bare RuAl(110), surface Ru atom (bonded to 6 Al and 4 Ru, and to Cl of the adsorbate; level with the adsorbate-free surface's top heavy atom) beside intact adsorbed WOCl4, coverage 1.00 per nm² by r2SCAN on r2SCAN+rVV10 geometries (remark: at best metastable, as a reacted form is lower) => net Bader charge of the ruthenium atom in the ground state -1.51 e, Ru Bader charge (core-hole state, incl. hole charge) -1.39 e
bare Ru(0001), surface Ru atom (bonded to 9 Ru, and to Cl of the adsorbate; level with the adsorbate-free surface's top heavy atom; one of 5 alike) beside the adsorbed product of the step TaCl5 → TaCl4* + Cl*, coverage 0.99 per nm² by r2SCAN on r2SCAN+rVV10 geometries (remark: the product may have lower forms) => net Bader charge of the ruthenium atom in the ground state 0.09 e, Ru Bader charge (core-hole state, incl. hole charge) -0.20 e, difference between the highest and lowest initial-state Ru 3d5/2 shifts of like atoms 0.06 eV